DFT results

- rhombohedral ZnIn4P4S in R3m, #160: r2SCAN + spin-orbit coupling valence spin splitting 0.00 meV, conduction spin splitting 0.00 meV
- orthorhombic BiCd2O2(PO4) in Cmc21, #36: r2SCAN + spin-orbit coupling valence spin splitting 7 meV, valence spin splitting coefficient α 0.14 eV Å, conduction spin splitting 69 meV
- orthorhombic RbLi2P in Pmmn, #59: r2SCAN + spin-orbit coupling valence spin splitting 0.00 meV, valence spin splitting coefficient α 0.00 eV Å, conduction spin splitting 0.00 meV, conduction spin splitting coefficient α 0.00 eV Å
- rhombohedral CsGeBr3 in R3m, #160: r2SCAN + spin-orbit coupling valence spin splitting 9 meV, valence spin splitting coefficient α 0.40 eV Å, conduction split off energy 0.15 eV, conduction spin splitting 0.00 meV, conduction spin splitting coefficient α 0.08 eV Å